Calculated properties

Compound & Theory & Shortest bond from adsorbate Ta to surface N [Å] & Shortest bond from adsorbate Ta to surface Ta [Å] & Shortest bond from adsorbate C to surface Ta [Å] & Shortest bond from adsorbate O to surface Ta [Å] & Longest C-C bond length within the adsorbate [Å] & Longest Ta-C bond length within the adsorbate [Å] \\
\hline
TaCp(CO)4 adsorbed on N-terminated ε-TaN(10-11) & rev-vdW-DF2 & 2.25 & 3.29 & 2.17 & 2.10 & 1.52 & 2.36 \\